Calculated properties

formula, experiment, method, formation energy [eV per atom]
pyrite iridium oxide, IrO2 (P42/mnm): formation enthalpy -242 kJ/mol, PBEsol, -0.81